Calculated properties

formula & space group & case & theory & remark & result \\
\hline
amorphous Si3N4 with 4.3 NH2 and 4.3 NH per nm² & - & reaction [C5H7O2]* + MoO2Br2 → Br* + [C5H7O2]MoO2Br at a full inhibitor layer of acetylacetone (enol) (bound by Hacac + NH2* → C5H7O2* + NH3; 3.4 per nm²), less one molecule per cell,, 1.16 nm² cell, gas at 10 Pa & transition-state theory on HSE06-D3(BJ)//r2SCAN+rVV10 & not checked against measurements; its edge-sharing tetrahedra may be unusually reactive; one patch of a glass that a learned potential made; the slab has a lower form; with estimated vibrations & log10 of net reaction events per site per second at 250 °C, disregarding competing reactions -17.1; log10 of net reaction events per site per second at 400 °C, disregarding competing reactions -13.3; log10 of net reaction events per site per second at 550 °C, disregarding competing reactions -10.9 \\
oxygen interstitial (O_i) in amorphous In-Ga oxide with In:Ga = 1:2 & - & site relaxing to an O–O peroxide dimer in the 0 charge state, with neighbors Ga at 1.95 Å and In at 2.25 Å on one end, Ga at 1.97 Å and In at 2.30 Å on the other & HSE06 (relaxed in HSE06) & a learned potential made the glass; not checked against measurements, and a related check on crystals missed; one site in one model; includes a lasting rearrangement of the glass & trap level E$_{t}$ − E$_{v}$ (0/-2) 1.61 eV \\
rhombohedral YOF & R-3m & Mg on Y's site & DD-RSH-CAM & - & closest magnesium–fluorine distance, charge state +2 1.95 Å; off-centre displacement of the Mg atom at charge +2 0.63 Å; closest magnesium–oxygen distance, charge state +1 2.00 Å; off-centre displacement of the Mg atom at charge +1 0.49 Å; closest magnesium–oxygen distance, charge state -1 2.03 Å; off-centre displacement of the Mg atom at charge -1 0.38 Å \\
Zr(NMe2)4 adsorbed on Ru(0001), with a quarter layer of O in hcp hollows (2×2) & - & molecular adsorption, coverage 0.99 nm⁻² & r2SCAN+rVV10 & - & minimum Zr-Ru distance between adsorbate Zr and surface Ru 2.83 Å; minimum N-Ru distance between adsorbate N and surface Ru 2.24 Å; minimum Zr-O distance between adsorbate Zr and surface O 2.22 Å; largest-magnitude change in Zr-N bond length on adsorption (signed) 0.364 Å; largest-magnitude change in C-N bond length on adsorption (signed) 0.033 Å; largest-magnitude change in C-H bond length on adsorption (signed) -0.016 Å \\
FeSi2 & P4/mmm & randomly placed Fe atoms on Si sites, 6.2 per 100 lattice sites, or 9% of the Si sites, begun with parallel moments & DFT (PBEsol) & - & shortest Fe–Fe distance 2.34 Å; minimum interatomic distance r$_{min}$ for Fe-Si pairs 2.24 Å; shortest Si–Si distance 2.31 Å \\
monoclinic Ga$_{2}$O$_{3}$ & - & copper hopping between interstitial positions, path: the lowest for long-range travel along one line, charge +2 & r2SCAN meta-GGA & a rival form or path lies close; the supercell may bias an open shell's anisotropy; it may have changed its form; not checked against measurements & hopping barrier for (001) biaxial strain of -2% 0.535 eV \\
zinc blende GaN with Mg on 8.33% of the cation sites and Ti on 8.33% of the cation sites & - & stress-free, one quasi-random Ga40Mg4Ti4N48 cell & DFT-LDA & not checked against measurements & a 4.480 Å \\
gaseous Rh(NH3) & - & name: amminerhodium & ωB97M-V//ωB97X-D3(BJ) & - & E(cation//cation) − E(cation//neutral) -0.02 eV \\
CH$_{3}$NHCH$_{2}$_ads → CH$_{3}$NHCH_ads + H_ads on silicon-terminated CoSi$_{2}$(111) & - & - & RPBE//rev-vdW-DF2 & not checked against measurements & reaction energy for separately adsorbed reactants and products 0.15 eV \\
amorphous In-Ga-Zn-O (In:Ga:Zn = 1:2:1) & - & O atom (bonded to 3 Ga and 1 Zn; 2.93 Å from the defect) at an O vacancy (charge 0; the missing O was bonded to 1 In and 2 Ga; nearest metals Ga at 1.4 Å, In at 1.7 Å, Ga at 2.9 Å, Zn at 3.3 Å and Ga at 3.4 Å) & HSE06 on r2SCAN geometries & such values missed their lab check; a learned potential made the glass & ¹⁷O quadrupolar coupling constant C_Q 2.97 MHz \\
Nd-substituted m-phase HfO$_{2}$ (P21/c) with a Nd cation fraction of 12.5% and a compensating O-vacancy fraction of 3.12% & - & fully relaxed, single Hf$_{28}$Nd$_{4}$O$_{62}$ SQS & HSE06 hybrid DFT & not checked against measurements; 4f levels left out & computed VBM–CBM gap (counting any defect levels) 5.35 eV \\
CoSi & P2$_{1}$3, no. 198 & free-standing 0.75 nm diameter [111] nanowire, periodic Co$_{16}$Si$_{16}$ cell of 32 atoms, current parallel to the wire at 300 K, weighted by atomic-sphere projections & r2SCAN meta-GGA & partly reconstructed from the ideal cut; a lower magnetic state may have been missed; magnetic here, unlike the bulk, perhaps spuriously; gapped, so only thermal carriers conduct and the value is very unsure & proportion of the total ballistic conductance G$_{bal}$ on atoms with reduced coordination 89.0 % \\
two-atom system of uncharged F and Au in free space & - & for the lowest state found, signed by the polarity of the gold end & scalar-relativistic r2SCAN & - & dipole moment at R = 0.25 Å 1.48 D; dipole moment at R = 0.3 Å 1.17 D; dipole moment at R = 0.35 Å 0.60 D; dipole moment at R = 0.4 Å -0.31 D; dipole moment at R = 0.45 Å -1.41 D; dipole moment at R = 0.5 Å -1.22 D \\
Zr(NEtMe)4 adsorbed on fluorinated α-Al2O3(0001), with 15.3 bridging F per nm² & - & coverage 0.73 per nm², intact & r2SCAN+rVV10 & not checked against measurements & electronic adsorption energy ΔE$_{ads}$, exothermic negative -0.71 eV \\
Si & - & substitutional chromium, global-minimum configuration found for each charge state & DD-r2SCAN & - & trace of the relaxation volume tensor for q = -1, E$_{F}$ at the VBM 3.9 Å3; relaxation volume ΔV$_{rel}$ of the -1 charge state, Fermi energy at the conduction band edge 6.6 Å3; min. slope of formation energy vs. (001) biaxial tensile strain across orientational variants of the defect, q = -1, E$_{F}$ = VBM -74 meV/%; biaxial strain coefficient of the defect formation energy ((001) plane, tensile positive), highest value over all orientations, charge state -1, Fermi energy at the valence-band edge -9 meV/%; rate of change of the formation energy with uniaxial-stress tensile strain along [110], q = -1, Fermi energy at the valence band edge, lowest value over orientations -84 meV/%; upper limit over orientations of the formation energy vs. tensile strain slope, uniaxial stress along [110], charge -1, Fermi energy at the valence band edge 15 meV/% \\
an O vacancy near the interface of Hf0.5Zr0.5O2/SiO2 on Si(001) & - & 1.8 Å into the amorphous Hf0.5Zr0.5O2 from interface 3, the second interface of SiO2 with Hf0.5Zr0.5O2, at a site bonded to 1 Hf + 1 Si & HSE06 hybrid DFT & one site in one model; one charge is only metastable; not converged with the cell's size; a lower structure may be missing; this method missed its lab check & energy of the +2/0 charge transition level above the valence-band maximum of silicon -0.51 eV; (+2/0) charge transition level below the CBM of Si 1.64 eV; (+2/0) charge transition level above the VBM of amorphous Hf$_{0.5}$Zr$_{0.5}$O$_{2}$ 2.75 eV; (+2/0) charge transition level below the CBM of amorphous Hf$_{0.5}$Zr$_{0.5}$O$_{2}$ 2.56 eV; (+2/0) charge transition level above the VBM of amorphous SiO$_{2}$ 3.35 eV; (+2/0) charge transition level below the CBM of amorphous SiO$_{2}$ 4.12 eV \\
a-SiCN:H with 39 at.% H (modeled as Si$_{36}$N$_{22}$C$_{28}$H$_{54}$) & - & one triplet O2 molecule, at rest in the lowest-energy site of one cell, centered 2.89 Å from the nearest atom of the pristine glass, shortest contact O–H 2.73 Å & r2SCAN+rVV10 & the glass is a bond-switching model; the search can miss sites where the gas takes an electron or reacts & largest harmonic wavenumber of the guest species with the host immobilized 1620 cm^-1; 2nd highest harmonic eigenfrequency of the guest with the glass immobilised 60 cm^-1; harmonic vibrational frequency of the guest's 3rd highest mode with the glass atoms frozen 50 cm^-1; harmonic vibrational frequency of the guest's 4th highest mode with the glass atoms frozen 40 cm^-1; harmonic vibrational frequency of the guest's 5th highest mode with the glass atoms frozen 40 cm^-1 \\
anatase TiO$_{2}$ supercell of 8 formula units with 2 Y substituting for Ti and 2 Cl for O & - & lowest in energy of the arrangements tried, relaxed to σ$_{ij}$ = 0, P-1 space group, ideal anatase frame with a ≤ b, one domain, fixed-strain response at 0 K & DFT-LDA & the same calculation in r2SCAN+rVV10 missed its lab check; functionals give different forms of the anatase cell & differential permittivity along b averaged over fields from −1 to +1 MV/cm 41.6; change in polarization along b on applying 1 MV/cm 3.59 μC/cm²; stored energy density U under an electric field of 1 MV/cm along b 1.79 J/cm³ \\
gaseous Rh(MeCp)(C4H6) & - & name: (butadiene)(methylcyclopentadienyl)rhodium & ωB97M-V//ωB97X-D3(BJ) & not checked against measurements; the ion is at best metastable & adiabatic electron affinity including structural rearrangement of the anion -0.25 eV; vertical detachment energy of the rearranged negative ion 1.49 eV \\
perovskite SrTiO$_{3}$:Ba (1 Ba_Sr per 4 f.u.) & - & (001) film clamped to the lattice of SrVO3, space group Cmm2, pseudocubic axes a ≤ b & r2SCAN+rVV10 & not checked against measurements; for one orientation of the dopants & lattice constant a 3.818 Å; b-axis lattice constant 3.818 Å; c 4.061 Å; formula unit volume V$_{fu}$ 59.21 Å3; average cation–anion–cation bond angle between linked octahedra 171.6 ° \\
gas-phase ion-pair formation e⁻ + EtSH → CH2SH⁺ + CH3⁻ + e⁻ & - & parent molecule: ethanethiol & CCSD(T)//ωB97X-D3(BJ) & not checked against measurements & thermodynamic threshold energy at 0 K 10.99 eV \\
InGaZnO$_{4}$ & P2/m, no. 10 & tin dopant on an indium site neighboring a vacancy on the indium sublattice, Ga and Zn ordered in rows, charge -2, on the In site with 6 O at 2.15 to 2.21 Å and the In site with 6 O at 2.17 to 2.23 Å, atom: Sn with 6 O at 1.99 to 2.19 Å, part of the defect & r2SCAN meta-GGA & - & net Bader charge on Sn in the ground state 2.50 e \\
amorphous Ga-Zn-O with Ga:Zn = 5:1 & - & Ga atom (neighbours O at 1.81, 1.86, 1.87 and 1.89 Å; nearest metal Ga at 3.09 Å; 5.15 Å from the defect) at an O vacancy holding one H (charge 0; as H on metal; the missing O was bonded to 2 Ga and 1 Zn; nearest metals Ga at 1.6 Å, Ga at 1.8 Å, Zn at 2.2 Å, Ga at 2.9 Å and Ga at 3.1 Å) & r2SCAN meta-GGA & not checked against measurements; a learned potential made the glass; it may ionize in a larger cell; this method's Ga and In couplings were 30 to 70% too small in two measured radicals; the isotropic part lacks core polarization; this form is never the stable one in HSE06 & isotropic hyperfine coupling a$_{iso}$ of gallium-69 180 MHz; gallium-69 principal hyperfine value of least magnitude 177 MHz; principal ⁶⁹Ga hyperfine coupling constant of intermediate magnitude 178 MHz; principal ⁶⁹Ga hyperfine coupling constant of largest magnitude 184 MHz \\
sinoite (Si$_{2}$ON$_{2}$) & - & fluorine dopant on an oxygen site & DD-RSH-CAM & - & closest fluorine–silicon distance, charge state +1 1.77 Å; off-centre displacement of the F atom at charge +1 0.05 Å; closest fluorine–silicon distance, charge state -1 1.71 Å; off-centre displacement of the F atom at charge -1 1.61 Å \\
gas-phase dissociative electron attachment e⁻ + SiMe2Cl2 → SiMe2Cl⁻ + Cl & - & - & B2GP-PLYP-D3(BJ)//ωB97X-D3(BJ) & not checked against measurements & thermodynamic threshold energy at 0 K 3.44 eV \\
the reaction COH* → CO* + H* on Al-terminated θ-CuAl2(001) & - & - & r2SCAN+rVV10//rev-vdW-DF2 & not checked against measurements & reaction energy for separately adsorbed reactants and products -0.06 eV \\
NH on clean TiN(100) & - & molecular adsorption, coverage 0.86 nm⁻² & vdW-DF2 & the same calculation in r2SCAN+rVV10 missed its lab check; a bond of the surface opens & electronic adsorption energy ΔE$_{ads}$, exothermic negative -4.06 eV \\
methyl-functionalized amorphous SiO$_{2}$ (model of SiOCH) with 2.8 Si-CH$_{3}$/nm² and 1.4 OH/nm² & - & reaction O-H* + SiH2(NEt2)2 → O-SiH2(NEt2)* + HNEt2 (SiH2(NEt2)2 = bis(diethylamino)silane), simulation cell cross-section 1.45 nm² & r2SCAN+rVV10 & not checked against measurements; one patch of a glass that a learned potential made; the slab may have a lower form & ΔE, separated reactants → adsorbed products -1.27 eV; reaction energy including product desorption, relative to the separated reactants -0.96 eV; ΔE$_{des}$ (gaseous product) 0.31 eV \\
reaction CH* → C* + H* on Al/Sc-terminated Al3Sc(111) precovered with 13.8 Al per nm² & - & cell cross-section 1.16 nm^2 & rev-vdW-DF2 & not checked against measurements & reaction energy for separately adsorbed reactants and products 0.72 eV \\
Au substitutional at the Mo site of freestanding single-layer 2H-MoSe$_{2}$ & - & - & HSE06 hybrid DFT & the defect holds the carrier little better than the perfect sheet does; such values missed their lab check & trap level E$_{t}$ − E$_{v}$ (-1/-2) 2.16 eV; trap depth E$_{c}$ − E$_{t}$ (-1/-2) -0.18 eV; ε(-1/-2) vs. vacuum -3.56 eV \\
gaseous Ir(CO)(N2) & - & name: carbonyl(dinitrogen)iridium & B2GP-PLYP-D3(BJ)//ωB97X-D3(BJ) & not checked against measurements & vertical ionisation energy (VIE) 8.50 eV; IP_ad 8.49 eV \\
dissociation of adsorbed SiF$_{2}$ into adsorbed SiF and F on the Si/Ti-terminated Ti$_{5}$Si$_{3}$(0001) surface & - & - & harmonic transition-state theory on RPBE//rev-vdW-DF2 & its magnetic state may differ from rev-vdW-DF2's; the program warned about an electronic state; the barrier may be too low, as DFT didn't follow the whole path & log₁₀(k_−1/s⁻¹), reverse step, per site with θ = 1 for each reacting adsorbate, T = 300 °C 4.5; log10 of the reactive uptake coefficient per gas-surface collision at T = 300 °C 0.0 \\